{"compound": "Ga₂O₃ glass", "system": "reaction Ga-O + HBr → Ga-Br + H-O of one molecule with one Ga-O bond, at one 1.84 Å bond picked as typical, with the attacked Ga bonded to 4 O, and the leaving O to 3 Ga at angles of 114° and 114° to the bond, before the molecule comes", "method": "r2SCAN+rVV10", "remark": "a learned potential made the glass", "attacked-Ga Bader charge [e]": 1.93, "partial charge (Bader) on the leaving O [e]": -1.30}